When ilmenite-type NaBiO₃ is calculated with r²SCAN, the ⟨V_Bader⟩(Na) is 8.6 Å3, the ⟨V_Bader⟩(Bi) is 13.2 Å3 and the ⟨V_Bader⟩(O) is 16.6 Å3.